With rev-vdW-DF2, we obtain for the band of the symmetric C-H stretch of CH2 bonded to C and three Ru (one mode per cell) at the reacting site before the step Et* → CH2=CH2* + H* (earlier: Et is adsorbed alone) on bare (0001)-oriented Ru (1.0 nm² surface cell) (remark: not checked against measurements) a per-cell infrared absorption intensity for light polarized normal to the surface of 4.7 km/mol.
With RPBE//rev-vdW-DF2, we obtain for CH3CNHCH3 adsorbed on CoSi2(110) exposing both Co and Si atoms (remark: the same calculation in rev-vdW-DF2 missed its lab check) a formation energy E_f with respect to gaseous CH4, NH3 and H2 of 3.60 eV.
Calculations on a single F atom inserted into amorphous Ru80P20 (mean of per-cell values, equilibrium occupation probability of 0.5 for the minimum-energy site, ideal gaseous F2) with RPBE on rescaled r2SCAN geometries (remark: not checked against measurements; a most stable site has a host atom moved to another place, and a lower one may have been missed; a learned potential made the glass) yield a decimal logarithm of the gas-phase pressure in bar at 25 °C of -2.0, a decimal logarithm of the gas-phase pressure in bar at 100 °C of 0.1 and a decimal logarithm of the gas-phase pressure in bar at 400 °C of 3.6.
With r2SCAN+rVV10, we obtain for a wurtzite-phase Al0.67Sc0.33N(0001) layer between two tungsten (110) contacts held at the same potential (8 cation planes thick, ordered alloy with zigzag chains of the rarer cation, bcc W strained to fit the film, abrupt single-domain model, with 1/3 N removed for each outermost cation at its top interface, polarized toward the top interface) (remark: the same calculation in HSE06 missed its lab check) an electron SBH at the interface on the tail side of the polarization vector of 0.99 eV, an electron Schottky barrier height with polarization pointing toward the interface of 1.14 eV, a hole Schottky barrier height with polarization pointing away from the interface of 2.34 eV and a hole Schottky barrier height with polarization pointing toward the interface of 2.19 eV.
With rev-vdW-DF2, we obtain for the TiSi(210) slab with one Ag atom substituted at the Ti site 3.1 Å below its Si/Ti-terminated surface (b shortest, a longest axis (b < c < a)) (remark: this method missed its lab check on pure metals) a ΔE_sub (Ag from Ag(s), Ti to Ti(s)) of 2.98 eV and a ΔE_seg (this site minus the equivalent site at 5.1 Å depth) of -0.28 eV.
Calculations on a free-standing (001) film of 8 cation layers cut from polar orthorhombic (Pca21) ZrO2 (polar axis c, 1×2 cell, with 1 × (O²⁻ added on the positive face and O²⁻ taken off on the negative face) per 53 Å² cell) with r2SCAN+rVV10 (remark: not checked against measurements; the k-mesh can miss a band edge) yield an Eea relative to the bulk conduction-band edge (positively polarised face) of 3.03 eV.
Calculations on a struck N lattice atom in BN (hexagonal BN structure, atom with 3 B neighbours, 192 atoms at 0 K, lattice from r2SCAN+rVV10, recoil direction [1 -0.27 -0.73 -0.74] (64° from a bond), passing 0.7 Å from the B atom 4.0 Å along the path, one run with a 29.7 eV recoil) with r2SCAN molecular dynamics yield a number of surviving B vacancies of 0.00, a number of surviving N vacancies of 1, a number of displaced atoms remaining (interstitial, off-site or antisite) of 2, a number of replacement atoms (excluding antisites) of 0.00 and a final PKA displacement of 2.5 Å.
With hybrid DFT (HSE06), we obtain for t-HfO2:Na (P42/nmc) with 6.25% Na on the cation sublattice and 4.69% charge-compensating V_O on the O sublattice (σ = 0, single SQS configuration, Hf30Na2O61) (remark: not checked against measurements; the tetragonal cell is distorted, and is tetragonal only on average) a calculated electronic band gap (counting any defect levels) of 6.0 eV.
Calculations on RuCl2(CO)2 + N2O → RuOCl2(CO)2 + N2 (O transfer, gas phase) with ωB97M-V//ωB97X-D3(BJ) yield a transmission coefficient κ (Eckart tunneling, highest TS, 100 °C) of 1.4, a transmission coefficient κ (Eckart tunneling, highest TS, 200 °C) of 1.2, a transmission coefficient κ (Eckart tunneling, highest TS, 300 °C) of 1.1 and a transmission coefficient κ (Eckart tunneling, highest TS, 400 °C) of 1.1.
Calculations on H3PO4-promoted Si–O bond cleavage by water in the gallium silicate cluster SiF3-OGa(OH)2(H2O) in aqueous solution (3 extra explicit H2O, [etchant] = 1 M, associative pathway) with LC-ωPBE-D3(BJ)/SMD//B3LYP-D4 (remark: this method missed its lab check; includes the metal's uptake of water; the metal may hold too few waters; forms with a further bridge, which can be much lower, were left out) yield a relative Gibbs energy of the pre-reactive complex (25 °C, separated reactants as zero) of -21.0 kJ/mol, an activation free energy from the separated reactants to the first transition state (Si–O bond formation) at 25 °C of 8.2 kJ/mol, a Gibbs free energy of the first intermediate (adduct) relative to the separated reactants at 25 °C of 3.1 kJ/mol, a G(TS2, 2 H transfers) − G(separated reactants) at 25 °C of 4.0 kJ/mol, a ΔG of the second intermediate vs. separated reactants (adduct, 25 °C) of -11.8 kJ/mol and a Gibbs free energy change from the separated reactants to the product complex at 25 °C of -20.7 kJ/mol.
With hybrid DFT (HSE06), we obtain for a Pd substitutional on Hf (Pd_{Hf}) in baddeleyite-type HfO2 (charge -1, spin 1/2, about C1 symmetry, nucleus: O with 2 Hf at 1.99 to 2.06 Å and 1 Pd at 2.22 Å, 2.22 Å from the atom with the most spin) a p-projected spin magnetization within the atom's PAW sphere of 0.108 electrons.
With r2SCAN-D4//ωB97X-D3(BJ), we obtain for the gas-phase dissociative ionization e⁻ + HfCl3(hmds) → HfCl2(hmds)⁺ (rearranged) + Cl + 2 e⁻ (hmds: bis(trimethylsilyl)amido) (remark: not checked against measurements) a 0 K thermochemical limit for the reaction of 10.64 eV.
Calculations on centrosymmetric orthorhombic (Pbcn) HfO2 with Sr dopants on 3.12% and W dopants on 3.12% of the metal sites (σ = 0, single SQS configuration, Hf30SrWO64) with r2SCAN+rVV10 (remark: not checked against measurements) yield a minimum pseudocubic lattice parameter of 4.927 Å, an intermediate edge length of the pseudocubic cell of 5.200 Å and a longest cell edge in the pseudocubic setting of 5.688 Å.
Calculations on Fe on Ga's site next to interstitial N in wurtzite GaN (P63mc) (charge +1, spin 5/2, about C1 symmetry, nucleus: Ga with 4 N at 1.89 to 1.91 Å, 3.63 Å from the atom with the most spin) with hybrid DFT (HSE06) (remark: a state with opposed spins is lower; not HSE06's ground state) yield a ⁶⁹Ga quadrupolar coupling constant CQ of 47.2 MHz, a η of 0.08, a net unpaired spin inside the atomic Voronoi polyhedron of -0.013 electrons, an atomic s spin population ρs (PAW sphere) of -0.004 electrons, a p-projected spin magnetization within the atom's PAW sphere of -0.020 electrons and a Nd↑ − Nd↓ in the atom's PAW sphere of 0.001 electrons.
With DFT-PBEsol, we obtain for randomly placed W atoms on Al sites in RuAl (Pm-3m) (6.1 per 100 lattice sites, or 12% of the Al sites) a minimum interatomic distance r_min for W-W pairs of 3.06 Å, a shortest W–Al distance of 2.91 Å, a shortest W–Ru distance of 2.50 Å, a minimum interatomic distance r_min for Al-Al pairs of 2.90 Å, a shortest Al–Ru distance of 2.54 Å and a minimum interatomic distance r_min for Ru-Ru pairs of 2.94 Å.
Calculations on Al on In's site next to W on In's site in bixbyite In2O3 (Ia-3) (charge +3, on the In site with 6 O at 2.13 to 2.23 Å, atom: Al with 5 O at 1.82 to 2.00 Å, part of the defect) with DFT (r2SCAN) yield a net Bader charge on Al in the ground state of 2.50 e.
Calculations on gaseous La(NHMe)3 (name: tris(methylamido)lanthanum) with ωB97X-D3(BJ) yield a La Hirshfeld charge of 0.88 e and a Hirshfeld charge on each methylamido ligand of -0.29 e.
With r2SCAN+rVV10, we obtain for polar orthorhombic HfO2 doped with 3.12% Sr (cation-site basis) with both compensating (1.56%) and uncompensated (1.56%) vacancies on the O sites (σ = 0, Hf31SrO62 SQS (one configuration), monodomain, direction 1 = longest axis, direction 3 = +P defined from the fluorite structure) a clamped-ion piezoelectric coefficient e33 of 0.57 C/m², a piezoelectric tensor component e33, internal-displacement contribution of -2.03 C/m² and a clamped-ion C33 of 435 GPa.
With harmonic transition-state theory on optB88-vdW//rev-vdW-DF2, we obtain for transfer of the cyclic CCHCHCHCHCH ligand from adsorbed W(cyclo[CCHCHCHCHCH])(C6H6) to the W(110) surface, giving W(C6H6)* and cyclo[CCHCHCHCHCH]* (remark: the same calculation in rev-vdW-DF2 missed its lab check on barriers; an adsorbate's ring lies on the surface, and has nearly left its metal) a log10(k1/s⁻¹), forward step, T = 200 °C of 4.1, a log10(k1/s⁻¹), forward step, T = 300 °C of 5.8, a log10(k1/s⁻¹), forward step, T = 400 °C of 7.0 and a log10 of the reverse rate coefficient in s⁻¹ per surface site at 300 °C, for unit coverages of the reacting species of 8.0.
With DLPNO-CCSD(T)/CBS//B3LYP-D4 plus ωB97M-V/SMD solvation, we obtain for Si-O bond breaking by F⁻(aq) in SiO2 modeled as a SiF3-OSi(OH)3 cluster (no extra explicit H2O, [etchant] = 1 M, associative mechanism) (remark: this method missed its lab check; the change with temperature is unreliable; rough, as its top isn't a saddle; with so few waters the barrier may be far off) a log10 of the per-bond transition state theory rate in s⁻¹ at 80 °C in 1 M etchant of -7.2.
With HSE06-D3(BJ)//r2SCAN+rVV10, we obtain for the etch step (*N)SiF3 + H2O(g) → *NH + SiF3(OH)(g) (H2O breaking the last Si-N back bond; once the site has reacted with 2 HF) on amorphous Si3N4 with 4.3 NH2 and 4.3 NH per nm² (at the Si that starts bonded to F at 1.58, F at 1.58, F at 1.58 and N at 1.67 Å, whose 1.67 Å bond breaks, 1.16 nm² cell) (remark: its edge-sharing tetrahedra may be unusually reactive; one patch of a glass that a learned potential made; one site of one small amorphous model; the surface is metastable, as it has a lower form) a calculated thin-slab E_gap incl. surface states after reaction and desorption of any volatile product of 4.25 eV, a vacuum-aligned highest occupied level of the product slab, free of gaseous products of -5.11 eV and a slab LUMO energy vs. vacuum after reaction, with any gas-phase product removed of -0.85 eV.
Calculations on GaSb (F-43m) with In replacing 3.12% of the Ga atoms (5.5×10²⁰ cm⁻³) (periodic doping, neutral charge state, lattice vectors held at pristine r2SCAN+rVV10 values, SOC off) with LAK on r2SCAN geometries (remark: the same calculation in HSE06 missed its lab check) yield a calculated shift in bandgap energy from the undoped to the doped crystal (host-like band edges) of 0.014 eV.
With PBEsol on HSE06 geometries, we obtain for interstitial H (charge -1; 2.7 Å into the GaN from the interface at the Ga face (0001) of GaN; nearest its centre are H at 0.0 Å, Ga at 1.8 Å and Ga at 1.9 Å) in a stack of Al2O3-covered GaN(0001) (remark: atoms' shifts narrowly missed their lab check; one small model of the interface; the glass has partly ordered) a defect-induced N 1s core-level binding energy shift (initial-state approximation, mean of 2 atoms at 2.4 Å from the defect centre, higher-valued of 2 groups there) of -0.66 eV, a Ga 2p ΔBE due to the defect (initial state, single atom, r = 2.4 Å from the defect centre) of -0.34 eV, a Ga 2p ΔBE due to the defect (initial state, single atom, r = 2.5 Å from the defect centre) of -0.35 eV, a Ga 2p ΔBE due to the defect (initial state, single atom, r = 2.6 Å from the defect centre) of -0.35 eV, a Ga 2p ΔBE due to the defect (initial state, single atom, r = 3.7 Å from the defect centre) of -0.41 eV and a defect-induced initial-state Ga 2p binding-energy shift averaged over 2 atoms 3.8 Å from the defect center of -0.38 eV.
Calculations on a Ta substitutional on C (Ta_{C}) in 4H-SiC (polytype 4H, C k-site, q = +2, 1 unpaired e⁻, Ta relaxed off-site, carrier scattering excluded, N_def = 1E20/cm³, directional avg.) with HSE06 (partly with r2SCAN force constants) + T-matrix and Boltzmann transport (remark: the same calculation in r2SCAN missed its lab check on dopants that give free carriers; the defect's scattering is probably a little low; leaves out scattering by the defect's spin or reorientation; from a small supercell, whose images affect the defect strongly) yield a relative reduction in κph (300 K) of 79 % and an extra thermal resistivity at room temperature of 8.1 m K/kW.
Calculations on the gas-phase protolysis Si(CH3)4 + N2H4 → Si(CH3)3(NHNH2) + CH4 with PW6B95-D3(BJ)//ωB97X-D3(BJ) (remark: the same calculation in ωB97M-V missed its lab check on activation energies) yield an enthalpy of activation at 298 K (singlet pathway, from separated reactants) of 208.4 kJ/mol.
With DFT-PBEsol, we obtain for an NbOI2-type monolayer of NbOClBr (Cl above, Br below) (zero polar displacement, clamped to the polar-phase cell) (remark: not checked against measurements) an E_rel (reference: polar structure) of 26.41 meV per 8-atom cell.
With RPBE//rev-vdW-DF2, we obtain for MoH2Cp2* → MoH2(Cp)* + (Cp)* on Mo(110) at an O precoverage of 11.4 nm⁻² (supercell area of 1.75 nm²) (remark: the layer has a lower arrangement that the search missed; the barrier may be far too high, as the path may not begin at the reactant's lowest pose; the saddle has no imaginary mode on a rigid slab; the layer rearranges into a higher form than its reference, and a lower one may exist) an ETS − E(gas-phase reactant) of 1.09 eV.
Calculations on H3PO4 + TiF3(OSi(OH)3) → TiF3(OP(O)(OH)2) + Si(OH)4 (aqueous phase) (undissociated solutes at 1 mol L⁻¹ in pure water, no explicit solvent molecules) with PBE0-D3(BJ)/SMD//B3LYP-D4 (remark: checked against only a few measurements) yield a reaction free energy at 25 °C of 9.4 kJ/mol.
Calculations on a surface Ta atom (bonded to 5 N, and to Cl of the adsorbate; 0.6 Å below the adsorbate-free surface's top heavy atom) beside intact adsorbed AlMe2Cl on clean, distorted cubic TaN(100) surface (adsorbed at a surface density of 0.65 × 10¹⁴ per cm²) with RPBE ΔSCF on r2SCAN+rVV10 geometries (remark: its lab check passed, but had no case like this; the thin slab distorts; the surface is metastable, as it has a lower form; the slab is probably too thin, so it may be 0.4 eV off) yield a ΔEB(Ta 4f7/2) relative to the substrate line of -0.14 eV.
Calculations on NH2 adsorbate on a bare α-Al2O3(1-102) slab (undissociated, 0.82 molecules/nm²) with r2SCAN+rVV10 yield a shortest bond length between an N atom of the adsorbate and an Al atom of the surface of 1.96 Å, a d_min(H···O) for N-H···O hydrogen bonds donated by the adsorbate of 1.92 Å and a largest change in d(N–H) from the free to the adsorbed molecule of -0.010 Å.
Calculations on a freestanding corundum-type Al2O3 (α phase, R-3c) nanosheet with (0001) faces and a thickness of 7 cation layers (1 substitutional Sc on Al sites per 78 Å² cell, cation layer 2, no adsorbates, 2×2 in-plane supercell, hkl relative to a 4.8 Å × 4.8 Å × 13.0 Å cell) with r2SCAN+rVV10 (remark: not checked against measurements) yield a solution energy (taking up bixbyite Sc2O3 and giving off corundum) of 0.932 eV per Sc and a ΔE_vac(doped) − ΔE_vac(undoped) with ΔE_vac taken as dopant-side face minus far face of -0.11 eV.
With r2SCAN-D4/SMD//B3LYP-D4, we obtain for HF-induced splitting of GeH(SiH3)2-OH (SiGe model cluster) at its Ge–O bond under aqueous conditions (3 extra explicit H2O, [etchant] = 1 M, associative pathway) (remark: this method missed its lab check) a relative Gibbs energy of the pre-reactive complex (25 °C, separated reactants as zero) of 14.6 kJ/mol, a free energy of TS1 with respect to the isolated reactants at 25 °C (Ge–F formation with 4 H transfers) of 51.6 kJ/mol, a ΔG of the adduct intermediate with respect to the separate reactants at 25 °C of 9.1 kJ/mol and a Gibbs free energy change from the separated reactants to the product complex at 25 °C of 11.1 kJ/mol.